Simulation summary

compound	symmetry	case	theory	work function [eV]
LaPd2Si2(101)	I4/mmm	terminated by La over Pd	r²SCAN	1.99
YbPdSn	P-62m	(11-21) surface, ending in 2 Pd over 2 Yb	r²SCAN	3.57
Mn5Si3-type Zr5Si3(0001)	P63/mcm	terminated by half a layer of Zr over Zr3Si3	r²SCAN	3.24
Nb2GaC MAX phase	P63/mmc	(0001) surface, ending in Nb over C	r²SCAN	4.67
YCr2Si2(001)	I4/mmm	terminated by Si over 2 Cr	r²SCAN	4.89
GdAg2Si2(101)	I4/mmm	terminated by Gd over Ag	r²SCAN	2.79
HgGeSe(100)	C2/m	terminated by Ge over Se	r2SCAN+rVV10	4.32
NdMgSn(001)	I4/mmm	terminated by Nd over Sn	r²SCAN	2.95
BaCuN	C2/c	(100) surface, ending in Ba over N	r²SCAN	1.78
Bi3GeS6(010)	Cmc21	terminated by Bi (out of 3 Bi) over 2 S	r2SCAN+rVV10	4.06
CaGa2As2(10-10)	P63/mmc	terminated by Ga (out of GaAs) over As (out of GaAs) and Ca	r²SCAN	3.69
CuBSe2(100)	C2/m	terminated by Cu2Se2 over B	r²SCAN	5.58
La2IrPdAs2O2	P-4m2	(102) surface, ending in IrO over As	r²SCAN	3.62
ordered Zr0.25Ti0.75Sb(01-12)	R3	terminated by Sb over TiSb	r²SCAN	4.40
Y6P2Se3S(11-2)	C2/m	terminated by Y6P2Se3S over Y6P2Se3S	r²SCAN	2.56
NdCoC2(010)	Cc	terminated by C over NdCoC	r²SCAN	3.21
Y2BiO2(103)	I4/mmm	terminated by O over Y2Bi	r²SCAN	3.56
Zr2Co3Ir(0001)	R-3m	terminated by half a layer of Zr over 3 Co	r²SCAN	3.36
Y5MgCu4(001)	P4/mmm	terminated by Y over Cu	r²SCAN	3.26
BaPdSn3	I4mm	(001) surface, ending in Pd over 2 Sn	r²SCAN	4.64
Ta3Te4(60-1)	C2/m	terminated by half a layer of Te over Ta, half a layer of Te and 2 Te	r²SCAN	4.77
HgIn4Te3(010)	Pmn21	terminated by In2Te2 over Te	r2SCAN+rVV10	4.48
Au4Ga(110)	Cmmm	terminated by Au over Au and Ga	r²SCAN	4.75
CeNiAs	P-6m2	(10-11) surface, ending in As over Ce	r²SCAN	3.72